Computed values

| Formula | Space group | System | Method | Remark | Result | measured |
|---|---|---|---|---|---|---|
| HfNbO4 | R-3m | +3.6% uniaxial deformation along [0001] | LAK | - | near-Fermi-level density of states (DOS, window half-width ≈ 0.2 eV) 0.851 states/eV per atom | - |
| cadmium oxide | Fm-3m | - | rSCAN | doubtful | near-Fermi-level density of states (DOS, window half-width ≈ 0.2 eV) 0.016 states/eV per atom | - |
| CoAgAl2 | P4mm | - | PBEsol | - | near-Fermi-level density of states (DOS, window half-width ≈ 0.2 eV) 0.453 states/eV per atom; mean Fermi velocity ⟨vF⟩ 4.443 10⁵ m/s; spin polarization ratio near the Fermi energy -14.76 %; largest atomic spin magnetic moment 0.753 μB | - |
| WC-type molybdenum mononitride | P-6m2 | - | LAK | - | near-Fermi-level density of states (DOS, window half-width ≈ 0.2 eV) 0.516 states/eV per atom; mean Fermi velocity ⟨vF⟩ 6.630 10⁵ m/s | - |
| Ru2PtNiAl4 | P4/mmm | - | revPBE | - | near-Fermi-level density of states (DOS, window half-width ≈ 0.2 eV) 0.274 states/eV per atom | - |
| BaSrMgReO6 | F-43m | -1.5% uniaxial deformation along [001] | PBE | - | near-Fermi-level density of states (DOS, window half-width ≈ 0.2 eV) 0.389 states/eV per atom; spin polarization ratio near the Fermi energy 77.19 %; largest atomic spin magnetic moment 0.722 μB; E(ε) − E(0) 1.639 meV/atom; uniaxial stress (tension positive) -2.568 GPa | - |
| VMoSSe3 | P3m1 | - | PBE | - | near-Fermi-level density of states (DOS, window half-width ≈ 0.2 eV) 0.159 states/eV per atom; spin polarization ratio near the Fermi energy -27.91 %; largest atomic spin magnetic moment 1.134 μB | - |
| Ti3HfCP3 | R3m | - | PBEsol | - | near-Fermi-level density of states (DOS, window half-width ≈ 0.2 eV) 0.478 states/eV per atom | - |
| Li2Mg | Cmcm | - | PBE | - | near-Fermi-level density of states (DOS, window half-width ≈ 0.2 eV) 0.486 states/eV per atom | - |
| BiAlPAs | Pmm2 | - | revTPSS | doubtful | near-Fermi-level density of states (DOS, window half-width ≈ 0.2 eV) 0.173 states/eV per atom | - |
| ordered Ta0.5Nb0.5N | P-6m2 | +3% biaxial strain parallel to (11-20), zero out-of-plane strain | PBEsol | - | near-Fermi-level density of states (DOS, window half-width ≈ 0.2 eV) 0.205 states/eV per atom; mean Fermi velocity ⟨vF⟩ 3.789 10⁵ m/s | - |
| ordered Sn0.125Ge0.25Si0.625 | P3m1 | - | PBEsol | - | near-Fermi-level density of states (DOS, window half-width ≈ 0.2 eV) 0.129 states/eV per atom | - |
| ordered Sn0.5Ge0.5Pb4 | R3m | - | rev-vdW-DF2 | - | near-Fermi-level density of states (DOS, window half-width ≈ 0.2 eV) 0.282 states/eV per atom | - |
| CaF2-type cobalt disilicide | - | - | vdW-DF-cx | - | near-Fermi-level density of states (DOS, window half-width ≈ 0.2 eV) 0.347 states/eV per atom; mean Fermi velocity ⟨vF⟩ 7.475 10⁵ m/s; Voigt–Reuss–Hill shear modulus 70.46 GPa; Hill Young's modulus EH 187.8 GPa; C11 255.3 GPa; C12 153.7 GPa | Young's modulus 160 GPa, C11 225 GPa (single crystal, 298 K, ultrasonic), C12 138 GPa (single crystal, 298 K, ultrasonic) |
| CaFe2HfO6 | R32 | - | PBEsol | - | near-Fermi-level density of states (DOS, window half-width ≈ 0.2 eV) 0.488 states/eV per atom; spin polarization ratio near the Fermi energy -67.00 %; largest atomic spin magnetic moment 2.519 μB | - |
| CdIn2GeO6 | P-6m2 | - | PBE | - | near-Fermi-level density of states (DOS, window half-width ≈ 0.2 eV) 0.083 states/eV per atom | - |
| LiPdSn2 | Fm-3m | constrained to the LiPdGa2 lattice | LDA | - | near-Fermi-level density of states (DOS, window half-width ≈ 0.2 eV) 0.351 states/eV per atom; mean Fermi velocity ⟨vF⟩ 7.589 10⁵ m/s | - |
| rock-salt titanium nitride | Fm-3m | - | LDA | - | near-Fermi-level density of states (DOS, window half-width ≈ 0.2 eV) 0.391 states/eV per atom; mean Fermi velocity ⟨vF⟩ 7.482 10⁵ m/s; Voigt–Reuss–Hill shear modulus 213.2 GPa; Hill Young's modulus EH 523.7 GPa; C11 693.2 GPa; C12 134.8 GPa | shear modulus 192 GPa (cubic), Young's modulus 450 GPa (298 K), C11 625 GPa (cubic), C12 165 GPa (cubic) |
| EuZnSi | Immm | (100) in-plane biaxial strain of +1.6% | LDA (VWN) | - | near-Fermi-level density of states (DOS, window half-width ≈ 0.2 eV) 1.313 states/eV per atom; spin polarization ratio near the Fermi energy 86.07 %; largest atomic spin magnetic moment 6.658 μB | - |
| copper gallium oxide | P3m1 | - | r2SCAN | - | near-Fermi-level density of states (DOS, window half-width ≈ 0.2 eV) 0.331 states/eV per atom; mean Fermi velocity ⟨vF⟩ 1.538 10⁵ m/s; spin polarization ratio near the Fermi energy -51.88 %; largest atomic spin magnetic moment 0.153 μB | - |
| InPN2 | Pmmn | constrained to the InBN2 lattice | rev-vdW-DF2 | - | near-Fermi-level density of states (DOS, window half-width ≈ 0.2 eV) 0.353 states/eV per atom | - |
| ZrSnS2Se2 | Cm | (100) in-plane biaxial strain of -1.2% | PBE | - | near-Fermi-level density of states (DOS, window half-width ≈ 0.2 eV) 0.141 states/eV per atom | - |
| Li2IrGa | F-43m | - | PBEsol | - | near-Fermi-level density of states (DOS, window half-width ≈ 0.2 eV) 0.290 states/eV per atom; mean Fermi velocity ⟨vF⟩ 8.300 10⁵ m/s | - |
| Ta3Sb2 | R-3m | constrained to the V3Sb2 lattice | PBE | - | near-Fermi-level density of states (DOS, window half-width ≈ 0.2 eV) 0.597 states/eV per atom | - |